Computed values

Ir(CH<sub>2</sub>CHCHCH<sub>2</sub>)(ad) + O(ad) → Ir(ad) + CH<sub>2</sub>CHCH(CH<sub>2</sub>)O(ad) on Ir(100); rev-vdW-DF2 (remark: the saddle is only one stage's, and another may be higher; DFT didn't follow the whole path); d(Ir–C) at the transition state for the bond being cleaved 2.60 Å; C-O separation at the saddle point for the nascent bond 1.41 Å; absolute value of the transition-state imaginary frequency, frozen slab 52 cm^-1; net Bader charge of the adsorbate at the transition state -0.59 e; ZPE(TS) − ZPE(reactant state) 0.01 eV